{"compound": "2H-YCuO2", "space_group": "P63/mmc", "system": "+0.5% biaxial strain in the (0001) plane", "method": "r²SCAN", "static permittivity": 10}
{"compound": "SbAlO3", "space_group": "R3m", "method": "r²SCAN", "static permittivity": 16}
{"compound": "Sr3AlO4F", "space_group": "I4/mcm", "method": "r²SCAN", "static permittivity": 17}
{"compound": "Ag2CaSrCl6", "space_group": "R3", "method": "r²SCAN", "static permittivity": 8}
{"compound": "MgCdZnSe3", "space_group": "P1", "method": "r²SCAN", "static permittivity": 9}
{"compound": "TlTeS", "space_group": "P1", "system": "+2.25% (001) biaxial strain", "method": "GGA-PBEsol", "remark": "doubtful", "static permittivity": 47}
{"compound": "MgZn3S2Se2", "space_group": "R3m", "system": "-0.5% [0001] uniaxial strain", "method": "r²SCAN", "static permittivity": 8}
{"compound": "LiNbOsSn", "space_group": "F-43m", "method": "N12", "static permittivity": 44}
{"compound": "half-Heusler TiRhBi", "method": "GGA-PBEsol", "static permittivity": 31}
{"compound": "La2Sn2S3OCl2", "space_group": "Pm", "method": "r²SCAN", "static permittivity": 12}
{"compound": "Na3InI2Cl4", "space_group": "P-1", "method": "GGA-PBEsol", "static permittivity": 9}
{"compound": "HfZr2GeC4", "space_group": "P3m1", "method": "GGA-PBEsol", "remark": "doubtful", "static permittivity": 22}